{"compound": "vanadium monoxide (VO)", "space_group": "P4/nmm, no. 129", "system": "neutral interstitial H atom, 32-atom host supercell", "method": "r2SCAN", "remark": "doubtful: the cells may differ in a second way, such as a distortion that only some of them made, so their differences needn't come from the stated change", "average DOS within approximately ±0.4 eV of the Fermi level [states/eV per atom]": 0.302}
{"compound": "Zr2Ge", "system": "(100) slab, thickness ≈ 10 Å, Hf substituted for the outermost Zr", "method": "LDA", "calculated bandgap energy [eV]": 0.00}
{"compound": "Zr2V3W", "space_group": "R-3m", "method": "MACE-MPA-0 (machine-learned potential)", "elastic stiffness c44 [GPa]": 44.77, "Poisson's ratio νH in the Hill approximation": 0.348}
{"compound": "Ag8Zn2Ga", "space_group": "C2/m, no. 12", "method": "r2SCAN", "smallest interatomic separation [Å]": 2.725}
{"compound": "ordered Ta0.5Nb0.5W", "space_group": "F-43m, no. 216", "system": "Zr substituting for Ta, x_Zr = 25%", "method": "r2SCAN-L", "average DOS within approximately ±0.4 eV of the Fermi level [states/eV per atom]": 0.854}
{"compound": "AgBi2S3F", "space_group": "P21/m", "system": "(010) surface, 5.9 Å film", "method": "PBEsol", "electron affinity [eV]": 4.22}
{"compound": "hexagonal InGaO3", "space_group": "P63/mmc", "system": "Re substituting for Ga, 25% Re", "method": "vdW-DF-cx", "remark": "doubtful", "total spin moment ms of the cell [μ_B]": 0.367, "maximum atom-resolved spin moment [μ_B]": 0.269}
{"compound": "Sc2Ir2O7", "space_group": "Fd-3m, no. 227", "system": "vanadium substituting for Ir, substituted fraction x = 1/8", "method": "HSE06", "remark": "doubtful: the cells may be in different spin or electronic states, so their differences needn't come from the stated change", "substitution energy [eV]": -7.48}
{"compound": "Ag5Al7", "space_group": "Cmmm, no. 65", "method": "r2SCAN", "cell length a [Å]": 5.836, "length of lattice vector b [Å]": 17.15, "cell parameter along the c axis [Å]": 3.928}
{"compound": "BaMgCu", "space_group": "P4/nmm, no. 129", "system": "(100) surface plane, slab thickness = 10.8 Å", "method": "PBEsol", "E_vac − EF [eV]": 2.95}
{"compound": "Ti2Pd2Sn", "space_group": "R-3m, no. 166", "system": "(0001) surface plane, slab thickness = 9.5 Å", "method": "vdW-DF", "average DOS within approximately ±0.2 eV of the Fermi level [states/eV per atom]": 0.794, "spin polarisation in the vicinity of the Fermi level [%]": 14.97, "maximum atom-resolved spin moment [μ_B]": 0.472}
{"compound": "YNb2O6", "space_group": "C2/m", "system": "(010) surface, 7.6 Å film", "method": "PBEsol", "average DOS within approximately ±0.2 eV of the Fermi level [states/eV per atom]": 0.206}
{"compound": "Nb2Sn", "space_group": "I4/mmm, no. 139", "system": "(001) surface plane, slab thickness = 18.1 Å", "method": "MVS", "E_vac − EF [eV]": 3.48}
{"compound": "HfFeGe", "space_group": "I4/mmm, no. 139", "system": "(001) surface plane, slab thickness = 19.7 Å", "method": "r2SCAN", "magnetic moment per atom [Bohr magnetons per atom]": 0.83}
{"compound": "CaMgNbN3", "space_group": "C2", "method": "r2SCAN", "remark": "doubtful: the cell and its end members may not have kept one structure", "Ca2NbN3–Mg2NbN3 mixing energy (C2/c endmembers as reference) [meV/atom]": 76.37}
{"compound": "wurtzite gallium nitride", "space_group": "P6_3mc, no. 186", "system": "Ni substituting for Ga, substituted fraction x = 1/18", "method": "PBEsol", "total spin moment ms of the cell [μ_B]": 3, "maximum atom-resolved spin moment [μ_B]": 1.605}
{"compound": "Sc4Ni2GaGe4", "space_group": "C2/m", "system": "(110) surface, 7.6 Å film", "method": "HSE06", "average DOS within approximately ±0.2 eV of the Fermi level [states/eV per atom]": 0.451}
{"compound": "Ta8Pt", "space_group": "I4/mmm, no. 139", "system": "(100) surface plane, slab thickness = 14.4 Å", "method": "r2SCAN+SOC", "remark": "doubtful: it includes the strain energy of another functional's geometry", "E_surf [J m⁻²]": 3.34}
{"compound": "InAlAs2", "space_group": "Amm2", "system": "Sn substituting for In (8-fold site), 1 in 12", "method": "WC", "remark": "doubtful: it includes the strain energy of another functional's geometry", "substitution energy [eV]": 0.04}
{"compound": "Co7Ge", "space_group": "Pmm2, no. 25", "system": "neutral Co-site vacancy (site 2 of 5), 32-site supercell, μ_Ge at the Ge-rich limit", "method": "PBEsol", "defect formation energy [eV]": 1.39}
{"compound": "TiW6", "space_group": "R-3m", "system": "neutral W-on-Ti antisite, 28-atom cell", "method": "HISS", "average DOS within approximately ±0.4 eV of the Fermi level [states/eV per atom]": 0.310}
{"compound": "Mg3SSe2", "space_group": "Cc, no. 9", "system": "(010) surface plane, slab thickness = 12.4 Å", "method": "LDA", "remark": "doubtful: it includes the strain energy of another functional's geometry", "E_surf [J m⁻²]": 0.68}
{"compound": "Sc2CuAuGa2", "space_group": "Pmc2_1, no. 26", "method": "r2SCAN", "cell volume per atom [A^3/atom]": 17.4}
{"compound": "trigonal bismuth trifluoride", "method": "HSE06", "calculated bandgap energy [eV]": 6.82}